{"compound": "ErW(CN)8·4H2O", "space_group": "No. 129", "method": "r2SCAN+rVV10", "average partial charge on erbium by Bader partitioning [e]": 2.33, "average partial charge on tungsten by Bader partitioning [e]": 2.28, "average partial charge on carbon by Bader partitioning [e]": 0.82, "average partial charge on oxygen by Bader partitioning [e]": -1.26, "average partial charge on nitrogen by Bader partitioning [e]": -1.40, "average partial charge on hydrogen by Bader partitioning [e]": 0.64}
{"compound": "Au5Zn4Sn", "space_group": "No. 123", "method": "DFT (r2SCAN)", "bare conduction-electron plasma energy Ep [eV]": 7.25, "unscreened plasma energy (minimum over polarisation directions) [eV]": 6.79, "lowest plasmon excitation energy [eV]": 11.65, "localised surface plasmon Q factor (−ε1/ε2) for 633 nm light": 1.2, "opaque-surface solar absorptance α_sol [%]": 18, "visible light transmittance of a 10 nm film [%]": 17}